Simulation summary

crystal; system; functional; remark; lattice relaxation energy in charge state +7, starting from the relaxed structure of charge state +6 [eV]; S (q = +7, from the q = +6 geometry); ħΩ (charge +7, +7/+6 configuration coordinate) [meV]; lattice relaxation energy in charge state +6, starting from the relaxed structure of charge state +7 [eV]; S (q = +6, from the q = +7 geometry); ħΩ (charge +6, +7/+6 configuration coordinate) [meV]
sapphire (Al2O3); phosphorus at the oxygen position, overall spin moment 0 μB when the defect charge is +7, 1 μB when it is +6; DFT-r2SCAN; "it has rearranged away from the named sites; one charge is never the lowest (negative U); the same atoms are lower as another defect; an unsure charge correction; such values missed their lab check"; 1.82; 33; 49; 1.63; 31; 45